Computed values

[hybrid DFT (HSE06)] Be1 Cd1 P4 Si2 (I-42m): net spin moment = 0.00 Bohr magnetons per atom
[r2SCAN, averaged at 300 K, over all directions] Ge(TeO3)2 (P21/c): avg. m_h* = 2.99 m0
[DFT (r2SCAN)] Sr2BeSi2O7 (P-421m): enthalpy of formation = -3.22 eV/atom
[DFT (r2SCAN)] Mg16 O1 S7 Te8(100) (I-4): surface energy = 0.62 J/m2
[r2SCAN+rVV10] B1 Cu1 S2 (I-42d): net spin moment = 0.00 Bohr magnetons per atom
[DFT (r2SCAN)] Ti2 Zr1(11-21) (P6/mmm): work function Φ = 3.40 eV
[DFT (r2SCAN)] Ag7 Cr8 Li1 S32 Zr8 (Fmm2): enthalpy of formation = -1.23 eV/atom
[DFT (r2SCAN)] Ti3O (P-31c): ρ_calc = 4.91 g/cc, energy above the convex hull of competing phases = 6 meV per atom, energy of cohesion = 5.75 eV/atom, Fermi-level density of states = 0.53 per eV per atom
[DFT-PBEsol] Cu2 Te3 Zr1 (C2/m): ρ_calc = 6.92 g/cc, energy above the convex hull of competing phases = -13 meV per atom, Fermi-level density of states = 0.07 per eV per atom
[r2SCAN+rVV10] Cl9 Nb2 S4 Tl5 (Immm): enthalpy of formation = -1.26 eV/atom
[r2SCAN+U] Mn3 Ni2 O8 (C2/m): enthalpy of formation = -1.67 eV/atom
[an optimally tuned hybrid with spin-orbit coupling] Ba1 In2 S2 Te2 (Cccm): computed E_g = 2.93 eV